Simulation summary

compound  space group  theory  shear modulus μ [GPa]  Young's modulus (Y) [GPa]
Ba₃Ni₂  P6̄m2, no. 187  r2SCAN meta-GGA  7  19
molybdenum trioxide  Pmc2₁, no. 26  r2SCAN meta-GGA  39.6  83.8
LiAlSnS₄  I4̄, no. 82  r2SCAN+rVV10  18  45
Gd₂WO₆  P2₁2₁2₁, no. 19  r2SCAN meta-GGA  61  161
Co₃Sn₃Ge₃IrTe₆  R3̄, no. 148  r2SCAN meta-GGA  60  145
Ta₂VO₆  P4₂/mnm, no. 136  r2SCAN meta-GGA  95  247
AlWO₄  C2/m, no. 12  r2SCAN meta-GGA  154  387
strontium disilicide  P3̄m1, no. 164  r2SCAN+rVV10  41  100
Nb₂CuC MAX phase  -  DFT (PBEsol)  48  134
Al₆Sb₄Te₃  R3, no. 146  r2SCAN+rVV10  26  65
KNi₂CoO₆  C2/c, no. 15  r2SCAN+U  40  103
Ta₃Ge  P4₂/n, no. 86  r2SCAN meta-GGA  83  220